single gas-phase pair of neutral Cl and Mn atoms, energetically most favorable electronic state identified | scalar-relativistic r2SCAN | highest occupied orbital energy (0.5 Å apart): -5.35 eV | highest occupied orbital energy (0.6 Å apart): -6.01 eV | highest occupied orbital energy (0.7 Å apart): -4.97 eV | highest occupied orbital energy (0.8 Å apart): -5.43 eV | highest occupied orbital energy (0.9 Å apart): -4.89 eV | highest occupied orbital energy (1 Å apart): -4.76 eV